Calculated properties

Q: What does r2SCAN give for La2Au4AlGe3 (P-4m2)?
A: The shortest Au–Ge distance is 2.54 Å, the shortest Au–Al distance is 2.60 Å and the shortest La–Ge distance is 3.32 Å.